DFT results

Calculations on an O atom (bonded to 2 In and 2 Zn; 3.99 Å from the defect) at interstitial H (charge +1; as a hydroxyl; nearest metals Zn at 2.5 Å, Zn at 2.5 Å, Zn at 2.7 Å, Zn at 2.7 Å and In at 2.8 Å) in amorphous In-Zn oxide (In:Zn = 1:2) with r2SCAN meta-GGA (remark: not checked against measurements; a learned potential made the glass; without the cell's charged background, about 0.2 eV higher per unit of positive charge; with the core hole its sign may differ) yield an initial-state O 1s binding-energy shift (relative to its element's mean in the defect-free film) of 0.00 eV and an initial-state O 1s binding-energy shift (relative to the same atom without the defect) of 0.30 eV.